Calculated properties

## Zn2AsI [P-6m2], at 2 GPa
GGA-PBE results
N(EF): 0.201 states/eV per atom
⟨vF⟩: 5.675 10⁵ m/s

## ScSbO4 [Cmmm]
GGA-PBE results
volume: 12.3 Å3/atom

## ZnHg2S3 [I-4m2]
GGA-PBEsol results
remark: doubtful: the gap is so narrow that the bands may be crossed or inverted
theoretical minimum direct energy gap: 0.075 eV

## zinc-blende ZnTe
rev-vdW-DF2 results
Voigt–Reuss–Hill shear modulus: 22.12 GPa
E_VRH: 57.26 GPa
elastic constant C11: 65.31 GPa
elastic constant C12: 36.91 GPa
elastic constant C44: 29.78 GPa
observed: shear modulus = 23.5 GPa, Young's modulus = 60 GPa (polycrystal, 298 K), C11 = 71.3 GPa (cubic), C12 = 40.9 GPa (cubic), C44 = 30.8 GPa (cubic)

## C40 vanadium digermanide [P6422]
GGA-PBEsol results
density of states within about 0.2 eV of the Fermi energy: 0.635 states/eV per atom

## BiSbSe3, sheet, +2% biaxial strain in its plane
PET-MAD-S 1.6 (machine-learned potential) results
remark: without LO-TO splitting
top zone-centre optical mode: 193 cm^-1

## Mn4S2TeSe [P-6m2]
GGA-PBEsol results
remark: not the ground state; doubtful
magnetic moment per atom: 1.92 μB/atom

## TaVS5 [I4mm], at 3 GPa
GGA-PBEsol results
volume: 29.3 Å3/atom